compound & case & functional & remark & association energy ((Sc_Hf-F_i)⁻² formed from Sc_Hf⁻¹ + F_i⁻¹, energy released on pairing) [eV] \\
\hline
baddeleyite-type HfO2 & Sc–F defect pair (Sc_Hf–F_i) & PBE0 & Sc_Hf–F_i can rearrange into a lower defect; F_i can rearrange into a lower defect & -0.12 \\